DFT results

## an isolated pair of neutral V and Fe atoms, lowest electronic state found, relative to the separate atoms
scalar-relativistic r2SCAN results
remark: not checked against measurements
E_int at R = 0.5 Å: 1061.0 eV
E_int at R = 0.6 Å: 530.2 eV
E_int at R = 0.7 Å: 278.1 eV

## amorphous SiO2 with 4.1 OH per nm², reaction O-H* + Hf(NMe2)4 → O-Hf(NMe2)3* + HNMe2 (Hf(NMe2)4 = tetrakis(dimethylamido)hafnium) at a full inhibitor layer of pivalic acid (bound by tBuCOOH + OH* → C5H9O2* + H2O; 2.8 per nm²), less one molecule per cell,, 1.45 nm² cell, gas at 10 Pa
transition-state theory on ωB97M-V//r2SCAN+rVV10 results
remark: not checked against measurements; from a constrained structure, not a true saddle; one patch of a glass that a learned potential made; the slab has a lower form; the true top may be higher; with estimated vibrations
E_a(from adsorbed state, 250 °C) in the Arrhenius rate law: 0.29 eV
common logarithm of the forward reaction rate coefficient (per second, from the adsorbed state) at 250 °C: 7.1
log10 k_r (reverse reaction, k_r in s⁻¹) at 250 °C: -1.9
log10 of the reaction probability per impingement at T = 250 °C: -2.7

## gaseous Rh(hfac)(C2H4)2, name: bis(ethylene)(hexafluoroacetylacetonato)rhodium
binary-encounter-Bethe (BEB) theory on Hartree-Fock orbitals with an ωB97M-V threshold results
remark: not checked against measurements; Hartree-Fock's electronic state may differ from DFT's
electron-impact total ionization cross section (TICS) at 10 eV: 0.318 Å²
electron-impact total ionization cross section (TICS) at 12 eV: 1.00 Å²
electron-impact total ionization cross section (TICS) at 15 eV: 2.88 Å²
electron-impact total ionization cross section (TICS) at 20 eV: 7.17 Å²
electron-impact total ionization cross section (TICS) at 30 eV: 16.2 Å²
electron-impact total ionization cross section (TICS) at 50 eV: 25.6 Å²

## Br-loss channel forming FeBr(CO)⁻ in DEA to gaseous FeBr2(CO)
CCSD(T)//ωB97X-D3(BJ) results
remark: not checked against measurements
thermodynamic threshold energy at 0 K: 1.30 eV

## the gas-phase dissociation GaCl(OH2) → Ga(OH2) + Cl
r2SCAN-D4//ωB97X-D3(BJ) results
remark: not checked against measurements
energy required to break the bond at T = 0 K: 4.88 eV

## HNMe2 adsorbed on bare monoclinic ZrO2(-111), coverage 0.75 per nm², intact
r2SCAN+rVV10 results
adsorption-induced deformation energy of the surface: 0.18 eV
energy cost of distorting the adsorbate from its free geometry to its adsorbed geometry: 0.03 eV
adsorbate-slab interaction energy, excluding deformation energies: -1.78 eV
ΔE_c,nl on adsorption (nonlocal dispersion term): -0.31 eV

## CaCu5-type YCu5, single-crystalline, specularity parameter p = 0, average over crystal orientations
r2SCAN + spin-orbit coupling + a Boltzmann size-effect model results
remark: not checked against measurements; its bulk resistivity comes from a calculation that missed its lab check
ρ(295 K) of a square wire, w = h = 5 nm: 32.7 uOhm cm
ρ(295 K) of a square wire, w = h = 10 nm: 21.1 uOhm cm
ρ(295 K) of a square wire, w = h = 20 nm: 15.3 uOhm cm
ρ(295 K) of a square wire, w = h = 50 nm: 11.9 uOhm cm

## the gas-phase reaction SEt2 → SHEt + C2H4
ωB97M(2)//PBE0-D3(BJ) results
remark: not checked against measurements
Δ‡H at 298 K (one step): 286.6 kJ mol⁻¹